According to PBEsol, a CuInP2S6-type monolayer of CuInP2Se6 at the transition state of uniform reversal with its dipole opposite to the polar form's (the polar form is taken with its dipole pointing up, in an applied vertical field D/ε0, positive upward, atoms held fixed) (remark: not checked against measurements) has an energy relative to its polar form at -2 V/nm of 48.31 meV per 10-atom cell, an energy relative to its polar form at -1 V/nm of 55.48 meV per 10-atom cell, an energy relative to its polar form at -0.4 V/nm of 59.86 meV per 10-atom cell, an energy relative to its polar form at 0 V/nm of 62.80 meV per 10-atom cell, an energy relative to its polar form at 0.4 V/nm of 65.76 meV per 10-atom cell and an energy relative to its polar form at 1 V/nm of 70.25 meV per 10-atom cell.

According to PBEsol, a CuInP2S6-type monolayer of CuInP2S6 at the transition state of uniform reversal with its dipole like the polar form's (the polar form is taken with its dipole pointing up, in an applied vertical field D/ε0, positive upward, atoms held fixed) (remark: not checked against measurements) has an energy relative to its polar form at -2 V/nm of 205.28 meV per 10-atom cell, an energy relative to its polar form at -1 V/nm of 211.31 meV per 10-atom cell, an energy relative to its polar form at -0.4 V/nm of 214.98 meV per 10-atom cell, an energy relative to its polar form at 0 V/nm of 217.44 meV per 10-atom cell, an energy relative to its polar form at 0.4 V/nm of 219.93 meV per 10-atom cell and an energy relative to its polar form at 1 V/nm of 223.70 meV per 10-atom cell.